Computed values

fluorine at a Σ3 (112)[1-10] symmetrical tilt grain boundary in face-centered cubic copper, Cu-site substitution, solute areal density 3.19 nm⁻² by r2SCAN + Landauer transport (remark: this method missed its lab check on pure metals' clean boundaries; the solute changed the boundary's structure; may not be converged) => solute-induced increase in specific grain boundary resistance 0.407 fΩ m², resistance-area product 0.512 fΩ m², mean electron reflection probability 36.6 %, G/A (Landauer) 0.7147 ×10¹⁵ S/m²
the reaction HI* → H* + I* on Mo(110) precovered with 10.7 F per nm², 1.12 nm² cell by r2SCAN+rVV10//rev-vdW-DF2 (remark: not checked against measurements; an adsorbed state may be short-lived; the layer rearranges into a higher form than its reference, and a lower one may exist; the layer has a lower arrangement that the search missed) => energy of reaction with all species adsorbed separately -2.36 eV
In2O3 (Ia-3), bixbyite-type structure, in tension along [110], other stresses relaxed by GGA-PBEsol => tensile stress (true) at 15% extension 15.7 GPa, tensile stress (true) at 16.2% extension 15.4 GPa, tensile stress (true) at 17.5% extension 14.5 GPa
β-Si<sub>3</sub>N<sub>4</sub>(0001) with surface Si-H and NH densities of 6.0 and 6.0 nm⁻², etch step (*N)2(*NH)SiH + HF(g) → (*N)2(*NH)SiF + H2(g) (HF replacing H), cell area 1.50 nm² by r2SCAN+rVV10 => interatomic distance between the newly bonded Si and F atoms in the product 1.61 Å
an adlayer of AlCl on Al/Cu-terminated η2-CuAl(001) (axes b < c < a), 1.23 nm² cell by optB88-vdW//rev-vdW-DF2 (remark: not checked against measurements) => coverage-averaged adsorption energy at 0.8/nm², per adsorbate, negative when stable -1.91 eV, coverage-averaged adsorption energy at 1.6/nm², per adsorbate, negative when stable -1.99 eV, coverage-averaged adsorption energy at 2.4/nm², per adsorbate, negative when stable -1.98 eV, coverage-averaged adsorption energy at 3.2/nm², per adsorbate, negative when stable -2.00 eV, coverage-averaged adsorption energy at 4.1/nm², per adsorbate, negative when stable -2.02 eV, coverage-averaged adsorption energy at 5.7/nm², per adsorbate, negative when stable -1.99 eV
bare Si(111), with adatoms and rest atoms (2×2), one impact of a neutral 25 eV Ar atom, incident along the normal, on a line that passes 1.28 Å from Si 1.3 Å below the top and 1.35 Å from Si 1.8 Å below the top, slab at 0 K by r2SCAN+rVV10 on r2SCAN geometries (remark: not checked against measurements; not converged with the k-mesh; one trajectory, not a mean) => E(relaxed slab) + E(departed species at rest) − E(initial slab) − E(free projectile) 4.86 eV
amorphous oxide of In and Zn in the atomic ratio 1:2, O atom (bonded to 2 In and 2 Zn at 2.02 to 2.22 Å), melt-quench model no. 3, without defects by r²SCAN (remark: such values missed their lab check; a learned potential made the glass) => NQCC C_Q for ¹⁷O 2.21 MHz, asymmetry η<sub>Q</sub> of the quadrupole coupling tensor 0.12
monoclinic HfO2 (P21/c), N on O's site next to Ta on Hf's site, in its lowest form at each charge by HSE (remark: the supercell may bias an open shell's anisotropy; its two charges lie on unlike sites or axes; not checked against measurements) => ε(0/-1) − E<sub>VBM</sub> at ΔV/V = -1.5% (hydrostatic) 5.091 eV, ε(0/-1) − E<sub>VBM</sub> at ΔV/V = +1.5% (hydrostatic) 4.985 eV, defect level E(0/-1) − E<sub>v</sub>, (001) biaxial strain of -2% 5.241 eV, defect level E(0/-1) − E<sub>v</sub>, (001) biaxial strain of +2% 4.868 eV, Fermi level above E<sub>V</sub> at which the stable charge state changes between 0 and -1, at -1% strain under uniaxial stress along [100] 5.094 eV, Fermi level above E<sub>V</sub> at which the stable charge state changes between 0 and -1, at +1% strain under uniaxial stress along [100] 4.964 eV
clean NiSi(010) (Pnma setting, b the shortest axis), surface Ni atom (bonded to 4 Si, and to Cl and W of the adsorbate; 0.3 Å above the adsorbate-free surface's top heavy atom) beside reacted WCl5 (split into Cl4W (on Ni and Si) and Cl (on Si)), surface concentration Γ = 0.89 nm⁻² by PBEsol ΔSCF on r2SCAN+rVV10 geometries (remark: its lab check passed, but had no case like this; the thin slab distorts; the surface is metastable, as it has a lower form; other products may be lower) => E<sub>B</sub>(Ni 2p3/2) − E<sub>B</sub>(substrate Ni 2p3/2) -0.67 eV
Ge(110), with one H on each top Ge atom, etch step (*Ge)GeH3 + H(g) → *Ge• + GeH4(g) (H• breaking the last Ge-Ge back bond; once the site has reacted with 2 H2), 1.36 nm² cell by rev-vdW-DF2//r2SCAN+rVV10 (remark: r2SCAN+rVV10 missed its lab check on barriers; no saddle was found; semilocal DFT tends to lower or remove radicals' barriers) => highest overall barrier between any state and a later state, with the desorption step counted 0.23 eV
zinc-blende gallium arsenide (No. 216), Ga-Mg pair (Ga<sub>As</sub>–Mg<sub>Ga</sub>), charge -1, atom: Mg with 3 As at 2.52 to 2.53 Å and 1 Ga at 2.93 Å, part of the defect by PBEsol ΔSCF on r2SCAN geometries (remark: such values missed their lab check, which had only other elements; one k-point can split like atoms by about 0.3 eV; the frozen core may make Mg's shifts 10 to 20% too large; less sure, as charge may have moved towards the hole) => Mg 2p core-level binding energy shift relative to substitutional Mg on the Ga site in charge state -1 0.61 eV
amorphous oxide of Ga and Zn in the atomic ratio 2:1, O atom (neighbours Ga at 1.89 Å (which has 5 O), Ga at 1.90 Å (4 O), Zn at 2.02 Å (4 O), Zn at 2.09 Å (4 O); 3.89 Å from the defect) at an O vacancy (charge +2; the missing O was bonded to 2 Ga and 2 Zn; nearest metals Ga at 2.1 Å, Ga at 2.3 Å, Zn at 2.4 Å, Zn at 2.7 Å and Ga at 3.6 Å) by r²SCAN (remark: such values missed their lab check; a learned potential made the glass; the sign means little, as η is near 1) => NQCC C_Q for ¹⁷O 2.27 MHz, asymmetry η<sub>Q</sub> of the quadrupole coupling tensor 0.88
*SiClI → *SiI + *Cl on Mo<sub>5</sub>Si<sub>3</sub>(110) (Si-terminated) by optB88-vdW//rev-vdW-DF2 (remark: the same calculation in rev-vdW-DF2 missed its lab check) => activation energy from the adsorbed reactant 0.77 eV
rutile SnO2 (P42/mnm), Ag on Sn's site, net spin 0 μB at charge +1 and 1 μB at charge 0 by HISS (remark: a lower electronic state was found; from an extrapolated curve; such barriers missed their lab check, and real ones can be far lower) => classical barrier for electron capture at charge state +1 (configuration-coordinate diagram) 1.10 eV
reaction HI* → H* + I* on Ru(0001) precovered with 1.9 (MeCp) per nm², supercell area of 1.59 nm² by harmonic transition-state theory on optB88-vdW//rev-vdW-DF2 (remark: the same calculation in rev-vdW-DF2 missed its lab check on clean surfaces' barriers; any barrier to entering the layer is left out) => log10 of the reactive sticking coefficient at 300 °C, neglecting site blocking by the layer 0.0
second intermediate in the aqueous cleavage of the Ge-Ge bond of Ge(GeH3)2(OH)-GeH3 (a cluster model of germanium) by water (helped by NH3), 3 further explicit waters, etchant at 1 mol/L, associative path; at this point: with the bond broken and a new group on the center by B3LYP-D4/C-PCM => length of the Ge–Ge bond to the leaving group 4.377 Å
baddeleyite (zirconia), Cl-Ta pair (Cl<sub>O</sub>–Ta<sub>Zr</sub>), charge 0, spin 1, on the O site with 3 Zr at a mean 2.09 Å, about C1 symmetry, nucleus: O with 2 Zr at 2.05 to 2.08 Å and 1 Ta at 2.14 Å, 2.14 Å from the atom with the most spin by HSE => atomic p spin population ρ<sub>p</sub> (PAW sphere) 0.005 electrons
Ni<sub>2</sub>Al<sub>3</sub> (No. 164), vacancy-mediated migration of Co, substitutional on the Ni site, paired with a Ni vacancy, chemical potentials limited by the elemental phases or spontaneous vacancy formation, competing compounds neglected by PBEsol on r2SCAN geometries (remark: the same calculation in r2SCAN missed its lab check; diffusion in real samples may be far faster) => Ni-rich activation energy for diffusion via equilibrium vacancies 4.80 eV, Al-rich activation energy for diffusion via equilibrium vacancies 3.25 eV
the reaction Ru(acac)3* → Ru(CH3C(O)CC(CH3)O)(acac)2* + H* on Al-terminated RuAl(100) precovered with 4.3 C2H5 per nm², 1.61 nm² cell, acac: acetylacetonate by RPBE//rev-vdW-DF2 => energy of the activated complex relative to the reactant in the gas phase 6.37 eV, ΔE<sub>a</sub>,app (covered − clean), with gas-phase reference states 4.21 eV
otherwise bare AlN(10-10), reaction Ga(C2H5)3(g) + NH2* → NH(Ga(C2H5)2)* + C2H6(g) (exchange with a surface group; the two bonds swap partners) at a surface Al atom, H* on an N next to the site, 1.23 nm² cell by rev-vdW-DF2//r2SCAN+rVV10 (remark: not checked against measurements; crowded by its periodic images) => activation energy from the adsorbed state 1.75 eV, transition-state energy relative to the separated reactants -0.17 eV, reverse activation barrier measured from the adsorbed final state 1.54 eV
N diffusion in bulk hcp Ti by r²SCAN (remark: this method missed its lab check) => activation energy for diffusion (including any defect formation energy) 2.50 eV
beta-gallium oxide, Ga-site Li, charge -1, spin 1/2, on the Ga site with 4 O at a mean 1.84 Å, about Cs symmetry, nucleus: Ga with 6 O at 1.84 to 2.13 Å, 4.3 Å from the atom with the most spin, mean of 2 alike by r2SCAN on HSE06 geometries => C<sub>Q</sub>(⁶⁹Ga) -24.5 MHz, spin-up minus spin-down electron count in the atom's Voronoi cell 0.000 electrons
SiC (P63mc), Al on Si's site at the C core of the Frank partial of vacancy type, 4H polytype, Burgers vector 1/4[0001], line along ⟨11-20⟩, fault plane (0001), lowest core structure found, one defect per 12.3 Å of line by HSE06 on r2SCAN geometries (remark: the same calculation in r2SCAN missed its lab check in Si) => E<sub>b</sub> to the dislocation (E<sub>b</sub> > 0 attractive), E<sub>F</sub> − E<sub>VBM</sub> = 0.74 eV 1.59 eV, E<sub>b</sub> to the dislocation (E<sub>b</sub> > 0 attractive), E<sub>F</sub> − E<sub>VBM</sub> = 2.27 eV 0.84 eV
platinum (Pt) (No. 225), [11-2]-oriented open step edge on the (111) face, vicinal model: unreconstructed (132), single-height steps, terrace width = 5.5 Å by LDA on rescaled PBEsol geometries (remark: such dipoles came out smaller than the few measured ones) => step dipole moment per repeat unit (positive when it reduces the work function) 0.189 D
Pt-substituted TiSi(210) (one Si replaced in the terminating Si/Ti plane), axes b < c < a by rev-vdW-DF2 (remark: this method missed its lab check on pure metals) => Pt_Si defect formation energy with chemical potentials from solid Pt and solid Si 0.58 eV, energy change on moving the impurity to this site from an equivalent site 5.0 Å below the surface 0.10 eV
corundum (alumina), Al-site Na, q = -1, S = 1/2, approximately C1 symmetry by r2SCAN on HSE06 geometries => integrated spin density summed over all Al sites -0.01 electrons, integrated spin density summed over all Na sites 0.01 electrons, integrated spin density summed over all O sites 1.00 electrons
amorphous InGaZnO<sub>4</sub> (a-InGaZnO<sub>4</sub>), Ga atom (bonded to 4 O; 3.25 Å from the defect) at an O vacancy holding one H (charge -1; as H on metal; the missing O was bonded to 2 In, 1 Ga and 1 Zn; nearest metals In at 1.8 Å, Zn at 1.9 Å, Ga at 2.3 Å, In at 2.6 Å and Zn at 3.0 Å) by r²SCAN (remark: such values missed their lab check; a learned potential made the glass; it may ionize in a larger cell; metals trap two of the electrons, and in HSE06 such forms are almost never as stable as charge +1) => C_Q (e²qQ/h) of ⁷¹Ga 19.7 MHz, asymmetry η<sub>Q</sub> of the quadrupole coupling tensor 0.47
I/Rh(100) with 10.5 I atoms nm⁻² adsorbed on the originally clean surface, 1.15 nm² supercell by RPBE//r2SCAN+rVV10 (remark: a rebuilt layer, which a real surface needn't reach; r2SCAN+rVV10 missed its lab check on level shifts; r2SCAN+rVV10's magnetism here may be an artefact) => work function 5.38 eV, change in work function from the unmodified surface 0.45 eV
the reaction Si2Cl6* → 2 SiCl3* on Si-terminated IrSi(011) (axes b < a < c) precovered with 7.6 Si per nm², 1.57 nm² cell by r2SCAN+rVV10//rev-vdW-DF2 (remark: the same calculation in rev-vdW-DF2 missed its lab check on clean surfaces' barriers; only an estimate, as no saddle converged; the clean surface's value is doubtful; it binds differently on the clean surface) => ΔE<sub>a</sub>,app (covered − clean), with gas-phase reference states 0.55 eV
reaction Al(CH3)* → Al* + CH3* on Al-terminated Al3Ti(110) precovered with 5.7 Al(CH3) per nm², supercell area of 1.4 nm² by harmonic transition-state theory on rev-vdW-DF2 (remark: this method missed its lab check on clean surfaces' barriers; the layer has a lower arrangement that the search missed; the barrier may be too high, as the path starts above the reactants' lowest state; the saddle has no imaginary mode on a rigid slab; the search may have missed a lower arrangement of the layer) => log10 of the forward rate constant in s⁻¹ at 200 °C 5.1, log10 of the forward rate constant in s⁻¹ at 300 °C 6.3, log10 of the forward rate constant in s⁻¹ at 400 °C 7.2
gaseous Ti(CH2Ph)Cl3, name: (benzyl)trichlorotitanium by ωB97X-D3(BJ) => ZPE correction 3.348 eV
amorphous In-Ga-Zn oxide (In:Ga:Zn = 1:4:1), In atom (neighbours O at 2.05, 2.11, 2.12, 2.16 and 2.19 Å; nearest metal Zn at 2.91 Å), defect-free, quenched sample 8 by r2SCAN ΔSCF (remark: not checked against measurements; a learned potential made the glass) => XPS chemical shift ΔE<sub>b</sub> of the In 3d level relative to its mean in the defect-free film -0.38 eV